Task: estimate the r²SCAN+rVV10 result for one H2O molecule on free-standing monolayer h-BN with a divacancy (dissociated and chemisorbed) (remark: bonds of the sheet break open; one such state, which may not be the lowest).
Answer: distance between the center of mass and the sheet midplane 0.00 Å, in-plane separation between the molecular center of mass (COM) and the center of the defect 0.62 Å, Bader charge of the molecule's atoms together -0.65 e, shortest O(molecule)–B(sheet) distance 1.39 Å, shortest H(molecule)–N(sheet) distance 1.01 Å and longest O-H distance between the molecule's formerly bonded atoms 2.034 Å

Task: estimate the r²SCAN+rVV10 result for one O2 molecule on free-standing pristine graphene (at the equilibrium physisorption geometry).
Answer: distance between the center of mass and the sheet midplane 3.08 Å, acute angle between the molecule's axis and the sheet's normal 89 degrees, molecular Bader charge -0.02 e, shortest O(molecule)–C(sheet) distance 3.20 Å, O-O bond length in the molecule 1.225 Å and maximum atomic displacement Δr_max within the membrane 0.02 Å